FrBaVSe4 (P21/m) | r2SCAN+rVV10 | NN V–Se separation: 2.25 Å | NN Ba–Se separation: 3.27 Å | NN Fr–Se separation: 3.67 Å
CaMgAuIn (Cmc2_1, orthorhombic) | r2SCAN | energy width ΔE of the hyperbolic window: 0.00 eV | average interband ε₂ between 800 and 2500 nm: 33
BaZnPF (P4/nmm) | r2SCAN | ratio of bulk to shear moduli (K/G): 1.76 | longitudinal sound velocity v_L: 4.53 km s⁻¹ | transverse speed of sound: 2.58 km s⁻¹ | v_m: 2.86 km s⁻¹ | Debye temperature: 312 K | minimum lattice thermal conductivity κ_min: 0.72 W/mK
CsLiSO3·2H2O (Cm) | HSE06 | calculated band-gap energy: 5.9 eV
Yb6Cu23 (Fm-3m, cubic) | r2SCAN | calculated E_g^SOC: 0.00 eV
Ta2MnCo3 (R-3m, rhombohedral) | r2SCAN | density ρ: 12.8 g/cc
Na2Hg(HF2)F4 (Pnnm, orthorhombic) | r2SCAN | average QTAIM atomic volume of Na: 8.1 Å3 | average QTAIM atomic volume of Hg: 17.8 Å3 | average QTAIM atomic volume of H: 0.9 Å3 | average QTAIM atomic volume of F: 16.3 Å3
YSc3Mg12 (P4/mmm, tetragonal) | r2SCAN | average volume per atom: 24 Å³ per atom